Al5Co2La (Immm) | r2SCAN | elastic stiffness C44 52.5 GPa | elastic stiffness C55 54.5 GPa | elastic stiffness C66 86.0 GPa
HfMo2Nb3 (P4/mmm) | r2SCAN | elastic stiffness C11 314 GPa | elastic stiffness C12 112 GPa | elastic stiffness C13 121 GPa | elastic stiffness C33 279 GPa | elastic stiffness C44 31.3 GPa | elastic stiffness C66 25.5 GPa
F3Na2O4SSb (Cmce) | r2SCAN | elastic stiffness C11 71.1 GPa | elastic stiffness C12 21.5 GPa | elastic stiffness C13 26.4 GPa | elastic stiffness C22 62.5 GPa | elastic stiffness C23 27.5 GPa | elastic stiffness C33 46.2 GPa
Au3Mn2Pd (Cmmm) | r2SCAN | elastic stiffness C44 60.1 GPa | elastic stiffness C55 74.1 GPa | elastic stiffness C66 28.3 GPa
InSe5Y6 (C2/m) | r²SCAN+rVV10 | elastic stiffness C46 25.4 GPa
BaLa5Te6 (C2/m) | r²SCAN+rVV10 | elastic stiffness C46 25.1 GPa
HfSrTe3 (C2/m) | r²SCAN+rVV10 | elastic stiffness C44 14.3 GPa | elastic stiffness C55 14.3 GPa | elastic stiffness C66 22.8 GPa | elastic stiffness C15 -6.8 GPa | elastic stiffness C25 4.0 GPa | elastic stiffness C35 -0.2 GPa
chromium(III) tantalate (CrTaO4) (C2/m) | r²SCAN+U | elastic stiffness C44 50.8 GPa | elastic stiffness C55 55.9 GPa | elastic stiffness C66 55.9 GPa | elastic stiffness C15 -2.7 GPa | elastic stiffness C25 -7.2 GPa | elastic stiffness C35 7.5 GPa